According to HSE06 hybrid DFT, hexagonal Bi3TeO9B (P6_3) has a net magnetization of 0.00 μB/atom.
At the r2SCAN+rVV10 level, orthorhombic Au4Rb3 (Cmcm) shows a density ρ of 8.16 g/cc, a decomposition energy (negative if stable) of 20 meV atom⁻¹, a cohesive energy per atom of 2.77 eV per atom and a density of states at the Fermi level of 0.22 per eV per atom.
At the r2SCAN meta-GGA level, tetragonal ZnAgSe2 (P-4m2) shows a heat of formation of -0.38 eV per atom.
According to Boltzmann equation in r2SCAN+U, with Co's mass set to 27, rhombohedral Al3CoO6 (R3) (temperature: 300, grain: 20, mass of: Co, mass: 27.0) has an orientation-averaged lattice thermal conductivity κ_lat with boundary scattering in 20 nm grains and a modified mass for one element (r²SCAN+U, BTE, T = 300 K) of 11.53 W/mK.